DFT results

trigonal NiAgAs2 [No. 164] by r²SCAN => interband ε2 (3 eV) 11, interband ε2 (5 eV) 7.2
VMn6Ge [P4/mmm] by r²SCAN => interband ε2 (3 eV) 13, interband ε2 (5 eV) 11
tetragonal HfGa2Al [No. 139] by r²SCAN => interband ε2 (0.5 eV) 14, interband ε2 (0.75 eV) 16, interband ε2 (1 eV) 16, interband ε2 (1.25 eV) 13, interband ε2 (1.5 eV) 17, interband ε2 (2 eV) 19
AcPtAl4Si2 [P4/mmm] by r²SCAN => interband ε2 (3 eV) 20, interband ε2 (5 eV) 8.7
ErTl [Pm-3m] by r²SCAN => interband ε2 (3 eV) 9.9, interband ε2 (5 eV) 6.1
orthorhombic Y3Rh3Zn [No. 63] by r²SCAN => interband ε2 (3 eV) 14, interband ε2 (5 eV) 6.8
Mg6Pd5As [Immm] by r²SCAN => interband ε2 (3 eV) 7.5, interband ε2 (5 eV) 4.5
hexagonal Ca2CuBe2P3 [No. 194] by r²SCAN => interband ε2 (0.5 eV) 0.01, interband ε2 (0.75 eV) 0.00, interband ε2 (1 eV) 0.00, interband ε2 (1.25 eV) 0.12, interband ε2 (1.5 eV) 0.34, interband ε2 (2 eV) 1.6
cubic ScRuRhAl [No. 216] by r²SCAN => interband ε2 (0.5 eV) 33, interband ε2 (0.75 eV) 23, interband ε2 (1 eV) 16, interband ε2 (1.25 eV) 8.7, interband ε2 (1.5 eV) 12, interband ε2 (2 eV) 16
Gd2CBr [P63/mmc] by r²SCAN => interband ε2 (0.5 eV) 12, interband ε2 (0.75 eV) 12, interband ε2 (1 eV) 14, interband ε2 (1.25 eV) 11, interband ε2 (1.5 eV) 5.5, interband ε2 (2 eV) 4.2
VRhIr4 [Cmmm] by r²SCAN => interband ε2 (3 eV) 25, interband ε2 (5 eV) 7.7
tetragonal Mg2Rh5SnP2 [No. 127] by r²SCAN => interband ε2 (3 eV) 12, interband ε2 (5 eV) 8.3